First-principles data

Q: What does r2SCAN give for a Be_In-P_In pair in zincblende indium phosphide in F4̄3m (charge state 0, Cs symmetry) (remark: further local modes may be missing)?
A: The Be–P separation averaged over 3 neighbours of the defect's beryllium atom (64-site supercell, single-k-point sampling) is 2.253 Å, the ⟨d(P–P)⟩ over 3 P neighbors of the defect P (64-site cell, single k-point) is 2.293 Å and the net spin magnetic moment is 1 Bohr magnetons.